Computed values

| compound | symmetry | functional | superconducting critical temperature T<sub>c</sub> from the isotropic Eliashberg equations [K] |
|---|---|---|---|
| KNa3Ra2 | P63/mmc | isotropic Eliashberg theory in PBEsol | 0.0 |